crystal	system	theory	remark	¹⁷O quadrupolar coupling constant C_Q [MHz]
amorphous InGaZnO4 with a low mass density of 5.53 g cm⁻³	O atom (bonded to 1 In and 2 Ga; 2.75 Å from the defect) at an O vacancy holding one H (charge -1; as H on metal; the missing O was bonded to 2 In and 1 Ga; nearest metals In at 1.9 Å, Ga at 1.9 Å, In at 2.1 Å, Zn at 3.9 Å and Zn at 3.9 Å)	LAK on r2SCAN geometries	such values missed their lab check; a learned potential made the glass; metals trap two of the electrons, and in HSE06 such forms are almost never as stable as charge +1	3.95